With LAK ΔSCF on r²SCAN geometries, we obtain for an O atom (neighbours Ga at 1.81 Å (which has 4 O), In at 2.06 Å (6 O), In at 2.10 Å (5 O)) in amorphous InGaZnO4 (defect-free, quenched sample 8) (remark: not checked against measurements; a learned potential made the glass) an O 1s core-level shift (CLS) from the mean O binding energy in the pristine film of -0.27 eV.